Calculated properties

formula	case	method	remark	mean static electronic polarizability ⟨α⟩ [Å³]
gaseous CClBrI	name: bromochloroiodomethyl radical	ωB97M-V without VV10//ωB97X-D3(BJ)	not checked against measurements	12.5
gaseous SnMe(vinyl)	name: methyl(vinyl)tin	ωB97M-V without VV10//ωB97X-D3(BJ)	not checked against measurements	12.9
gaseous Al(MeCp)Me	name: methyl(methylcyclopentadienyl)aluminium	ωB97M-V without VV10//ωB97X-D3(BJ)	not checked against measurements	17.8
gaseous AlCl(PH3)	name: chloro(phosphine)aluminium	ωB97M-V without VV10//ωB97X-D3(BJ)	not checked against measurements	12.9
gaseous Se(NH2)	name: amidoselenium	ωB97M-V without VV10//ωB97X-D3(BJ)	not checked against measurements	5.89
gaseous B(NH2)	name: amidoboron	ωB97M-V without VV10//ωB97X-D3(BJ)	not checked against measurements	4.76
gaseous ZnH(vinyl)	name: hydrido(vinyl)zinc	ωB97M-V without VV10//ωB97X-D3(BJ)	not checked against measurements	7.75
gaseous Ta(SH)5	name: pentakis(sulfanyl)tantalum	ωB97M-V without VV10//ωB97X-D3(BJ)	not checked against measurements	23.7
gaseous RuCp(allyl)(CO)	name: (allyl)(carbonyl)(cyclopentadienyl)ruthenium	ωB97M-V without VV10//ωB97X-D3(BJ)	not checked against measurements	19.8
gaseous SiHFBr	name: bromofluorosilyl radical	ωB97M-V without VV10//ωB97X-D3(BJ)	not checked against measurements	7.59
gaseous GaMe2(OAc)	name: (acetato)dimethylgallium	ωB97M-V without VV10//ωB97X-D3(BJ)	not checked against measurements	12.3
gaseous NHiPr	name: isopropylaminyl radical	ωB97M-V without VV10//ωB97X-D3(BJ)	not checked against measurements	7.22
gaseous Si(NH2)3	name: triamidosilicon	ωB97M-V without VV10//ωB97X-D3(BJ)	not checked against measurements	9.52
gaseous CoEt(CO)3	name: tricarbonyl(ethyl)cobalt	ωB97M-V without VV10//ωB97X-D3(BJ)	not checked against measurements	14.8
gaseous Mo(CO)2(CNMe)	name: dicarbonyl(methyl isocyanide)molybdenum	ωB97M-V without VV10//ωB97X-D3(BJ)	not checked against measurements	16.7
gaseous Al(C5Me5)Me2	name: dimethyl(pentamethylcyclopentadienyl)aluminium	ωB97M-V without VV10//ωB97X-D3(BJ)	not checked against measurements	24.4